Calculated properties

| Crystal | Case | Theory | IAO partial charge of Ge [e] | Intrinsic atomic orbital charge on the picolinate ligand [e] | Average IAO charge per hydroxide ligand [e] | IAO charge on the most positive H [e] |
|---|---|---|---|---|---|---|
| aqueous [Ge(C6H4NO2)(OH)5]²⁻ | octahedral, singlet, ligand bound by 1 carboxyl O; ligand, in any protonation state: picolinate | ωB97M-V/SMD//B3LYP-D4 with no outer waters | 1.65 | -0.75 | -0.58 | 0.380 |